At the rev-vdW-DF2 level, solid Ru(C18H24) (C18H24 has SMILES CC(C)C(c1ccc[cH-]1)C([c-]1cccc1)C(C)C) (molecular crystal, space group P21, 2 formula units per primitive cell) shows an average length of the Ru–C bonds of 2.174 angstrom, a shortest intermolecular C···H distance of 2.69 angstrom, a shortest nonbonded H...H distance between molecules of 2.19 angstrom, a shortest nonbonded C...C distance between molecules of 3.41 angstrom and a shortest intermolecular Ru···C distance of 4.15 angstrom.